Calculated properties

[HSE06+SOC] junction between AlAs1−xSbx (x = 0.0625) and AlxGa1−xAs (x = 0.0625) on a (001) Al0.0625Ga0.9375As substrate: electron barrier from the first layer into the second = -0.021 eV, hole barrier from the first layer into the second = -0.381 eV, computed first layer's gap = 1.780 eV, computed second layer's gap = 1.377 eV
[HSE06+SOC] Al0.3125Ga0.6875P/In0.3125Ga0.6875P on AlP0.9375Sb0.0625(001): electron barrier from the first layer into the second = 0.236 eV, hole barrier from the first layer into the second = -0.221 eV, computed first layer's gap = 2.100 eV, computed second layer's gap = 2.115 eV
[HSE06+SOC] junction between GaAs1−xPx (x = 0.1875) and GaAs1−xPx (x = 0.0625) on a (001) GaAs substrate: electron barrier from the first layer into the second = -0.067 eV, hole barrier from the first layer into the second = -0.038 eV, computed first layer's gap = 1.459 eV, computed second layer's gap = 1.354 eV
[HSE06+SOC] junction between MgSe and CdSe on a (001) GaSb substrate: electron barrier from the first layer into the second = -1.272 eV, hole barrier from the first layer into the second = -0.703 eV, computed first layer's gap = 3.363 eV, computed second layer's gap = 1.388 eV
[a dielectric-dependent hybrid+SOC] junction between β-AlGaO3 and β-(AlxGa1−x)2O3 (x = 0.375) on a (010) β-Ga2O3 substrate: electron barrier from the first layer into the second = -0.318 eV, computed first layer's gap = 6.116 eV, computed second layer's gap = 5.781 eV
[HSE06+SOC] junction between ZnxMg1−xS (x = 0.0625) and ZnSe1−xTex (x = 0.0625) on a (001) GaAs substrate: electron barrier from the first layer into the second = -0.491 eV, hole barrier from the first layer into the second = -1.711 eV, computed first layer's gap = 4.382 eV, computed second layer's gap = 2.180 eV
[a dielectric-dependent hybrid+SOC] junction between BaZrxSn1−xO3 (x = 0.5) and BaSnO3 on a (001) LaInO3 substrate (remark: this method failed a lab check: barrier for electrons): electron barrier from the first layer into the second = -3.531 eV
[a dielectric-dependent hybrid+SOC] Ba0.5Ca0.5HfO3/KTaO3 on GdScO3(001) (remark: this method failed a lab check: barrier for electrons): electron barrier from the first layer into the second = -1.979 eV
[HSE06+SOC] junction between In0.0625Ga0.9375As0.875Sb0.125 and AlxGa1−xAs (x = 0.125) on a (001) GaAs substrate: electron barrier from the first layer into the second = 0.146 eV, hole barrier from the first layer into the second = 0.318 eV, computed first layer's gap = 0.975 eV, computed second layer's gap = 1.439 eV
[HSE06+SOC] In0.5Al0.5As0.9375P0.0625/InP on InP(001): electron barrier from the first layer into the second = -0.247 eV, hole barrier from the first layer into the second = 0.160 eV, computed first layer's gap = 1.471 eV, computed second layer's gap = 1.384 eV
[HSE06+SOC] junction between GaAs1−xPx (x = 0.875) and AlP on a (001) Al0.625Ga0.375P substrate: electron barrier from the first layer into the second = -0.605 eV, hole barrier from the first layer into the second = 0.706 eV, computed first layer's gap = 2.133 eV, computed second layer's gap = 2.234 eV
[a dielectric-dependent hybrid+SOC] SrHf0.5Ti0.5O3/Ba0.5Ca0.5TiO3 on Ba0.5Ca0.5TiO3(001) (remark: this method failed a lab check: barrier for electrons): electron barrier from the first layer into the second = -0.903 eV